AlIn2N6Sc3 (space group P-3m1), P_N defect (site 3 of 3), site fraction 1/18
functional: PBE0-1/3
theoretical width of the largest electronic gap close to EF: 3.380 eV
theoretical highest occupied to lowest unoccupied eigenvalue gap: 3.380 eV